DFT results

| crystal | system | functional | remark | result |
|---|---|---|---|---|
| interstitial chlorine atom at the interface of In₀.₅Ga₀.₅As grown on (001)-oriented InP | 1.43×10¹⁴ atoms/cm² | HSE06 | a nearly equal site gives another shift | energy relative to the main interface site (as an interstitial, in the interior of InP) 0.55 eV; energy relative to the main interface site (as an interstitial, in the interface) 0.00 eV; energy relative to the main interface site (as an interstitial, in the interior of In0.5Ga0.5As) -0.16 eV |
| Ga_Si substitutional defect at the Si(111)/C49-TiSi₂(131) interface | 1.3×10¹⁴ atoms/cm² | r²SCAN | an idealized interface; this method failed its lab check | energy relative to the main interface site (in place of Si, in the interior of Si) 0.81 eV; energy relative to the main interface site (in place of Si, in the sixth atomic layer of Si) 0.77 eV; energy relative to the main interface site (in place of Si, in the third atomic layer of Si) 0.51 eV; energy relative to the main interface site (in place of Si, in the first atomic layer of Si) 0.17 eV; energy relative to the main interface site (in place of Si, in the first atomic layer of C49-TiSi2) 0.00 eV; energy relative to the main interface site (in place of Si, in the interior of C49-TiSi2) 0.09 eV |
| boron substituted for aluminum or indium at the interface between In₀.₅Al₀.₅As and the InP(001) substrate | 1.43×10¹⁴ atoms/cm² | HSE06 | - | energy relative to the main interface site (in place of In, in the interior of InP) 0.09 eV; energy relative to the main interface site (in place of In, in the third atomic layer of InP) 0.00 eV; energy relative to the main interface site (in place of In, in the first atomic layer of InP) 0.03 eV; energy relative to the main interface site (in place of Al, in the interior of In0.5Al0.5As) 0.18 eV |
| W_Ni at the NiSi(001)/Si(001) interface | 1.12×10¹⁴ atoms/cm² | r²SCAN | the contact is strongly strained; a lone dopant may differ; an idealized interface; this method failed its lab check | energy relative to the main interface site (as an interstitial, in the interior of Si) 4.03 eV; energy relative to the main interface site (in place of Ni, in the third atomic layer of NiSi) 0.00 eV; energy relative to the main interface site (in place of Ni, in the fourth atomic layer of NiSi) 0.86 eV; energy relative to the main interface site (in place of Ni, in the interior of NiSi) 1.59 eV |
| As in place of Si at the interface of ZrSi2(010) on Si(001) | 1.69×10¹⁴ per cm² | r²SCAN | the contact is strongly strained; an idealized interface; this method failed its lab check | energy relative to the main interface site (in place of Si, in the third atomic layer of ZrSi2) 0.08 eV; energy relative to the main interface site (in place of Si, in the interior of ZrSi2) -0.20 eV |
| Ag(110)/GaAs(110) interface with S on the As site | 2.2×10¹⁴ atoms/cm² | r²SCAN | a lone dopant may differ; an idealized interface; this method failed its lab check on Si and Ge | energy relative to the main interface site (in place of As, in the interior of GaAs) 1.15 eV; energy relative to the main interface site (in place of As, in the fifth atomic layer of GaAs) 0.87 eV; energy relative to the main interface site (in place of As, in the second atomic layer of GaAs) 0.18 eV; energy relative to the main interface site (in place of As, in the first atomic layer of GaAs) 0.00 eV |
| As-doped Sc₃Si₅(112̄0)/Si(001) interface (As on Si site) | 1.12×10¹⁴ atoms/cm² | HSE06 | an idealized interface; the same calculation in r2SCAN failed its lab check | energy relative to the main interface site (in place of Si, in the interior of Si) 1.40 eV; energy relative to the main interface site (in place of Si, in the third atomic layer of Si) 0.91 eV; energy relative to the main interface site (in place of Si, in the third atomic layer of Sc3Si5) 0.00 eV; energy relative to the main interface site (in place of Si, in the interior of Sc3Si5) 0.37 eV |
| P-doped TiGe₂(010)/Ge(001) interface (P on Ge site) | 1.24×10¹⁴ atoms/cm² | r²SCAN | the contact is strongly strained; an idealized interface; this method failed its lab check | energy relative to the main interface site (in place of Ge, in the third atomic layer of TiGe2) 0.18 eV; energy relative to the main interface site (in place of Ge, in the interior of TiGe2) 0.40 eV |
| Al-doped NiSi(101)/Si(111) interface (Al on Si site) | 1.95×10¹⁴ atoms/cm² | r²SCAN | an idealized interface; this method failed its lab check | energy relative to the main interface site (in place of Si, in the third atomic layer of NiSi) 0.00 eV; energy relative to the main interface site (in place of Si, in the interior of NiSi) 0.31 eV |
| Zn substituting for Ge or Si at the Si₀.₇₅Ge₀.₂₅/Si(110) heterointerface | 1.19×10¹⁴ atoms/cm² | r²SCAN | the alloy is an ordered stand-in | energy relative to the main interface site (in place of Ge, in the second atomic layer of Si0.75Ge0.25) 0.05 eV; energy relative to the main interface site (in place of Ge, in the interior of Si0.75Ge0.25) 0.02 eV; energy relative to the main interface site (in place of Si, in the interior of Si0.75Ge0.25) -0.04 eV |
| S segregated at the SiO₂/Si(110) interface on the Si site, graded interface model | 1.59×10¹⁴ atoms/cm² | r²SCAN | another sort of site lies lower; energies inside the oxide are probably several eV too high; a lone dopant may differ; an idealized interface; this method failed its lab check | energy relative to the main interface site (in place of O, in the interface) -2.01 eV; energy relative to the main interface site (in place of Si, in the interior of SiO2) 8.05 eV; energy relative to the main interface site (in place of O, in the interior of SiO2) -1.34 eV |
| Ge in place of Si at the interface of SiO2 on Si(001), graded model | 1.69×10¹⁴ per cm² | r²SCAN | energies inside the oxide are probably several eV too high; an idealized interface; this method failed its lab check | energy relative to the main interface site (in place of O, in the interior of SiO2) 3.11 eV |